First-principles data

Li2Co3NbO8 (space group P63mc), Sn substituting for Co, 1 in 6 | DFT (PBEsol) | net spin magnetization integrated over the cell 1 μ_B | highest spin magnetic moment among all atomic sites 0.328 μ_B
AgCu2Al (space group Pmmn), (001) surface, 14.0 Å film | HISS | theoretical bandgap 0.00 eV
tetragonal V3W3N4 (space group No. 99) | HISS | electronic DOS in a window of about ±0.4 eV centered on the Fermi energy 0.361 states/eV per atom
NbVS5 (space group P21/m), Ta substituting for V, 1 in 4 | r2SCAN+D3(BJ) | lattice parameter along the a axis 8.792 Å | b-axis length 3.367 Å | unit cell dimension c 9.956 Å
cubic Nb3V (space group No. 225) | r2SCAN meta-GGA | mean atomic volume 16.9 A^3/atom
rhombohedral La2FeSnO6 (space group No. 148) | SOGGA11 (remark: not the ground state) | highest spin magnetic moment among all atomic sites 3.548 μ_B
La2Y4Li5Ag (space group I4/mmm) | PET-OMat-S (machine-learned potential) | incompressibility 32 GPa
rhombohedral CoPt3Se8 (space group No. 166) | rVV10 | mean atomic volume 22.3 A^3/atom
trigonal CdHgZn4S6 (space group No. 156), neutral H interstitial defect, 36-atom cell, chemical potentials of the pure elements | DFT (PBEsol) | defect formation energy 1.98 eV
tetragonal LaCrFeP2 (space group No. 119) | HSE03 | electronic DOS in a window of about ±0.4 eV centered on the Fermi energy 0.342 states/eV per atom | spin polarisation of the electronic states near the Fermi level 8.60 % | highest spin magnetic moment among all atomic sites 2.194 μ_B
YGaAl2 (space group P4/mmm) | r2SCAN+rVV10 | electronic DOS in a window of about ±0.4 eV centered on the Fermi energy 0.311 states/eV per atom
cubic TiTaWMo (space group No. 216), neutral antisite Ti on the W sublattice, 32-atom cell, chemical potentials of the pure elements | HSE06 hybrid DFT (remark: doubtful: it includes the strain energy of another functional's geometry) | defect formation energy -0.09 eV
MgCd2SSe2 (space group Imm2), (100) surface, 12.6 Å film | PBEsol+D3(BJ) | theoretical bandgap 1.67 eV
monoclinic Sr2Hf3S8 (space group No. 12), F dopant on a S site (site 1 of 3), 1 of 16 replaced | DFT (PBEsol) | ΔE_sub -1.32 eV
cubic PdNiIn2 (space group No. 225) | DFT (PBEsol) | lowest q = 0 optical phonon frequency ν_opt (minus sign if imaginary) 98.51 1/cm
monoclinic Na2CdSiSeS3 (space group No. 8) | DFT (PBEsol) | E_form -0.88 eV/atom